{"compound": "ZnO in the NaCl (B1) structure containing 8.33% magnesium on the metal sites", "system": "0 GPa, Zn44Mg4O48 quasirandom supercell, single configuration", "method": "HSE06 on r2SCAN+rVV10 geometries", "remark": "the same calculation in r2SCAN+rVV10 missed its lab check", "energy relative to the wurtzite phase [meV per formula unit]": 227.5}